Simulation summary

TaN(001)/amorphous HfO2/TaN(001), O atom (bonded to 3 Hf at 1.99 to 2.52 Å; 4.1 Å into the amorphous HfO2 from the electrode's outer plane) in a stack by DFT-r2SCAN (remark: one small model of the interface) => ground-state Bader charge of O -1.32 e, occupancy gain of the atom carrying the core hole (states within about ±1 eV of EF) 0.00